{"compound": "LaUAs2(110)", "space_group": "P4/mmm", "system": "5.9 Å thick layer", "method": "HSE", "calculated band gap [eV]": 0.00}
{"compound": "iridium(III) fluoride(11-20)", "space_group": "R-3c", "system": "9.9 Å thick layer", "method": "HISS+SOC", "calculated smallest direct gap [eV]": 3.317}
{"compound": "ScHfZn2(110)", "space_group": "Fm-3m", "system": "4.6 Å thick layer", "method": "GGA-PBEsol", "density of states N(E) averaged over approximately EF ± 0.2 eV [states/eV per atom]": 1.517}
{"compound": "InPd4Sb3(010)", "space_group": "Imm2", "system": "11.2 Å thick layer", "method": "r2SCAN+SOC", "remark": "doubtful: the cells may differ in a second way, such as a distortion that only some of them made, so their differences needn't come from the stated change", "workfunction [eV]": 4.96}
{"compound": "CaNbO3(11-20)", "space_group": "R3c", "system": "8.3 Å thick layer", "method": "HSE", "remark": "doubtful: it includes the strain energy of another functional's geometry", "γ_surf [J/m²]": 1.16}
{"compound": "CdO", "system": "(101) film, about 10 Å thick, with Mg for the outermost Cd", "method": "GGA-PBEsol", "average nearest-neighbor distance [Å]": 2.025, "distance between the outermost atomic planes [Å]": 8.300, "shortest interatomic distance between a substituted site and the remainder of the film [Å]": 1.877}
{"compound": "ordered Bi2Te0.5Se2.5", "space_group": "Cm", "method": "r2SCAN+D3(BJ)", "bulk modulus B0 [GPa]": 31}
{"compound": "MgFeBi2O6", "space_group": "R3", "system": "substitutional Sb on the Bi site (Sb_Bi) (site 2 of 2), 1 in every 8 substituted", "method": "HSE", "density of states N(E) averaged over approximately EF ± 0.4 eV [states/eV per atom]": 0.076, "spin polarisation in the vicinity of the Fermi level [%]": 99.78, "total magnetization of the cell [Bohr magnetons]": 18, "highest spin magnetic moment among all atomic sites [Bohr magnetons]": 4.099}
{"compound": "La5Ga2(110)", "space_group": "Ibam", "system": "14.0 Å thick layer", "method": "r²SCAN", "average nearest-neighbor distance [Å]": 3.163, "slab thickness d between the centres of the outermost atoms [Å]": 13.44, "minimum distance between any two atoms [Å]": 3.053}
{"compound": "rutile-type ruthenia(110)", "system": "9.5 Å thick layer", "method": "HSE", "density of states N(E) averaged over approximately EF ± 0.2 eV [states/eV per atom]": 0.461}
{"compound": "SrMg5In2(010)", "space_group": "Immm", "system": "8.7 Å thick layer", "method": "r²SCAN", "average nearest-neighbor distance [Å]": 2.988, "slab thickness d between the centres of the outermost atoms [Å]": 7.090, "minimum distance between any two atoms [Å]": 2.898}
{"compound": "V4Mo3Fe", "space_group": "P4/mmm", "system": "neutral Fe-on-Mo antisite (8-fold site), 32-atom cell", "method": "optPBE-vdW", "remark": "doubtful", "total magnetization of the cell [Bohr magnetons]": 2.191}